With RPBE//r²SCAN+rVV10, we obtain for the reaction Ba(PMe3)* + 2 F* → Ba vacancy + BaF2(PMe3)(g) at a top Ba atom (originally bonded to 7 F) on BaF2(111) (1.48 nm² cell) (remark: not checked against measurements) a desorption energy (E$_{des}$) of the etch product of 3.71 eV.
With rev-vdW-DF2//r²SCAN+rVV10, we obtain for the reaction Co(Me2amd)* + Cl* → CoCl(Me2amd)(g) (Me2amd = N,N'-dimethylacetamidinate) at the added Co atom (originally bonded to 4 Cl) on CoCl$_2$(10$\bar{1}$4) slab with one more CoCl$_2$ unit (1.49 nm² cell) (remark: not checked against measurements; another spin state is close in energy) a desorption energy (E$_{des}$) of the etch product of 1.92 eV.
With ωB97M-V//r²SCAN+rVV10, we obtain for the reaction Cu* + Cl* → Cu vacancy + CuCl(g) at a top Cu atom (originally bonded to 3 Cl) on (110) CuCl (1.60 nm² cell) (remark: not checked against measurements; the whole slab distorted, so it may not be the real surface) a desorption energy (E$_{des}$) of the etch product of 2.75 eV.
Calculations on the reaction HfCl* + 3 F* → Hf vacancy + HfF3Cl(g) at a top Hf atom (originally bonded to 6 F) on ($\bar{1}$11) HfF$_4$ (1.78 nm² cell) with rev-vdW-DF2//r²SCAN+rVV10 (remark: not checked against measurements) yield a desorption energy (E$_{des}$) of the etch product of 2.31 eV.
With HSE06-D3(BJ)//r²SCAN+rVV10, we obtain for the reaction Mn(CH3CN)* + 2 Cl* → Mn vacancy + MnCl2(CH3CN)(g) at a top Mn atom (originally bonded to 5 Cl) on (10$\bar{1}$4) MnCl$_2$ (1.58 nm² cell) (remark: not checked against measurements) a desorption energy (E$_{des}$) of the etch product of 2.99 eV.
Calculations on the reaction Hf(tfac)* + 3 F* → Hf vacancy + HfF3(tfac)(g) (tfac = trifluoroacetylacetonate) at a top Hf atom (originally bonded to 6 F; already out on the surface, 6.3 Å from its lattice site) on fluorinated monoclinic HfO$_2$($\bar{1}$11) surface at a F coverage of 18.3 nm⁻² (in a rebuilt form of the surface, 1.31 nm² cell) with RPBE//r²SCAN+rVV10 (remark: not checked against measurements; the surface has many rebuilt forms, and lower ones may exist; the surface is metastable, as it has a lower form) yield a desorption energy (E$_{des}$) of the etch product of 0.52 eV.
With RPBE//r²SCAN+rVV10, we obtain for the reaction Zr(HCOO)2* + 2 F* → ZrF2(HCOO)2(g) at the added Zr atom (originally bonded to 6 F) on β-ZrF4(100) with one added ZrF4 unit (1.54 nm² cell) (remark: not checked against measurements) a desorption energy (E$_{des}$) of the etch product of 0.05 eV.
Calculations on the reaction GaI2* + F* → GaFI2(g) at the added Ga atom (originally bonded to 6 F) on GaF$_3$(01$\bar{1}$2) slab with one more GaF$_3$ unit (2.01 nm² cell) with ωB97M-V//r²SCAN+rVV10 (remark: not checked against measurements) yield a desorption energy (E$_{des}$) of the etch product of 2.49 eV.